Computed values

| formula | system | method | remark | log10 of the reaction probability per collision from the gas (300 °C, if the layer doesn't block it) |
|---|---|---|---|---|
| reaction Ru(PhEt)(chd)* → Ru(cyclo[CH2CHCHCHCHCH])(PhEt)* + H* on Ru(0001) precovered with 10.1 H per nm² | 1.59 nm² cell, PhEt: ethylbenzene, chd: 1,3-cyclohexadiene | harmonic transition-state theory on optB88-vdW//rev-vdW-DF2 | the same calculation in rev-vdW-DF2 missed its lab check on clean surfaces' barriers; the search may have missed a lower arrangement of the layer; any barrier to entering the layer is left out; may be too fast, as any rise to the separated fragments isn't counted | -0.2 |
| reaction Rh(acac)(cod)* → Rh(CH3C(O)CHC(CH2)O)(cod)* + H* on Rh(111) precovered with 5.1 H per nm² | 1.57 nm² cell, acac: acetylacetonate, cod: 1,5-cyclooctadiene | harmonic transition-state theory on optB88-vdW//rev-vdW-DF2 | the same calculation in rev-vdW-DF2 missed its lab check on clean surfaces' barriers; any barrier to entering the layer is left out; may be too fast, as any rise to the separated fragments isn't counted | 0.0 |
| Si2H6* → 2 SiH3* on N(CH3)2-precovered Mo(110) (4.5 N(CH3)2/nm²) | simulation cell of 1.12 nm² in the surface plane | harmonic transition-state theory on RPBE//rev-vdW-DF2 | only an estimate, as no saddle converged | -24.3 |